Calculated properties

Compound, Case, Theory, Remark, "log10 of the net rate per site in s⁻¹ at 250 °C, ignoring competing reactions", "log10 of the net rate per site in s⁻¹ at 400 °C, ignoring competing reactions", "log10 of the net rate per site in s⁻¹ at 550 °C, ignoring competing reactions"
amorphous SiO2 with 4.1×10¹⁴ OH/cm², "reaction O-H* + MoF6 → O-MoF5* + HF at a full inhibitor layer of butylphosphonic acid (bound by BuPO3H2 + OH* → PC4H10O3* + H2O; 3.4 per nm²), 1.45 nm² cell, gas at 10 Pa", transition-state theory on HSE06-D3(BJ)//r2SCAN+rVV10, not checked against measurements; one patch of a glass that a learned potential made; the slab has a lower form; with estimated vibrations, -21.6, -16.6, -13.4